Computed values

[DFT-PBE] Hf2VC3 (No. 12), uniaxially strained by +2% along [010]: unit-cell parameter a = 13.81 Å, cell parameter along the b axis = 3.247 Å, cell length c = 6.331 Å, mass per unit volume = 10.67 g/cm^3, mean nearest-neighbour distance = 2.189 Å, distance from vanadium to the closest atom in its first coordination shell = 2.111 Å
[DFT-r2SCAN] Co6HfZr2Si6 (No. 12), +1.6% (001) biaxial strain: unit-cell parameter a = 14.44 Å, cell parameter along the b axis = 5.335 Å, cell length c = 5.411 Å, mass per unit volume = 7.246 g/cm^3, mean nearest-neighbour distance = 2.353 Å, distance from zirconium to the closest atom in its first coordination shell = 2.854 Å
[DFT (LDA)] MoSiC2 (No. 156): unit-cell parameter a = 3.071 Å, cell length c = 10.91 Å, mass per unit volume = 5.518 g/cm^3, mean nearest-neighbour distance = 1.900 Å, distance from carbon to the closest atom in its first coordination shell = 1.868 Å, maximum first-shell C–neighbour separation r_max = 2.092 Å
[DFT-r2SCAN] Sn3SiO8 (P2/m), at 10 GPa: unit-cell parameter a = 4.522 Å, cell parameter along the b axis = 3.063 Å, cell length c = 9.167 Å, mass per unit volume = 6.701 g/cm^3, mean nearest-neighbour distance = 1.919 Å, distance from silicon to the closest atom in its first coordination shell = 1.710 Å